tetragonal K5PS (P4/mmm, tetragonal) by PBEsol+D3(BJ) => mean atomic volume 29.1 Å³ per atom
tetragonal CuHfGe (P4/nmm, tetragonal) by r2SCAN+SOC => N(E) within ~0.2 eV of E_F 0.313 states/eV per atom